First-principles data

crystal	space group	system	theory	remark	N(E) within ~0.4 eV of E_F [states/eV per atom]
Ga2ZnMg5	P6_3/mmc	point defect Cu_{Zn}, 1 in 6	WC	-	0.273
B7N5P2	R3m	-	HSE	-	0.033
CaSb2	Fddd	-	rev-vdW-DF2	doubtful	0.307
Ga4Zn3Mg2	Fmmm	-	HSE	-	0.312